Calculated properties

Q: What does PBE give for Pt4CeB (space group #191)?
A: The total magnetic moment per atom is 0.01 μ_B/atom.

Task: estimate the r²SCAN+rVV10 result for Eu(OH)2I (space group P21/m).
Answer: V/N 14.8 Å3/atom